DFT results

| Crystal | Space group | Case | Functional | Calculated band gap [eV] | lab value |
|---|---|---|---|---|---|
| CrZrO<sub>5</sub> | Pnma | - | HSE | 2.87 | - |
| La<sub>4</sub>Si<sub>2</sub>PO<sub>8</sub>Cl | P2<sub>1</sub> | - | HSE | 2.87 | - |
| Cs<sub>15</sub>NaPd<sub>8</sub>I<sub>16</sub>Cl<sub>32</sub> | C2 | - | HSEsol | 2.02 | - |
| HfZr<sub>2</sub>Al<sub>12</sub>C<sub>12</sub> | P-31m | start: HSE06 | GW (G₀W₀@HSE06) | 0.62 | - |
| Ba<sub>4</sub>Ru<sub>3</sub>O<sub>10</sub> | Cmce | - | HSE | 1.59 | - |
| chalcopyrite-ordered InGaAs<sub>2</sub> | - | - | HSE | 0.78 | Ga0.5In0.5As (alloy): band gap = 0.8 eV (polycrystal, 100 K, direct, n = 5e16 to 2.5e18 cm-3, photoconductivity) |
| Mg11Al6Ti6O32 | R-3m | - | HSE | 4.92 | - |
| BiCuMg<sub>2</sub>W<sub>4</sub>O<sub>16</sub> | P2/c | - | HSE | 2.49 | - |